Calculations on BeCaNaF₅ [#15] with r2SCAN shifted to the HSE06 gap yield a refractive index n along [100] at λ = 589 nm of 1.35, a nb(589 nm) of 1.36 and a refractive index along c* at a wavelength of 589 nm of 1.37.